Computed values

compound; symmetry; method; remark; energy of formation [eV/atom]
NaAuSe; Cmme; N12; -; -0.5
Ca4SiGe3; Cm; BEEF-vdW; doubtful: it includes the strain energy of another functional's geometry; -0.6
Os₄Pd₅; I4/mmm; r2SCAN; -; 0.2
ordered Sr₂InZn₃Sn₁.₅Ge₂.₅; Fmm2; r2SCAN; -; -0.4
PbGeP2; I-42d; r2SCAN-L; -; 0.1
BeCo₂Si; P4/mmm; PET-OMat-S (machine-learned potential); -; -0.5
In₂CN₂O₂; P3̄m1; RPA@r2SCAN; doubtful: it includes the strain energy of another functional's geometry; -0.8
ScPtNiGe₂; I4̄m2; PBEsol; -; -0.7
Ti₃FeTe₆; R3̄; AM05; doubtful: it includes the strain energy of another functional's geometry; -0.6
CrRh; Pmma; OFR2; -; 0.0
CdGa₂SiAs₄; I4̄2m; PET-OMat-S+D3(BJ) (machine-learned potential); -; -0.2
PbCd₂SnTe₄; Pmmm; HSE06; doubtful: it includes the strain energy of another functional's geometry; -0.4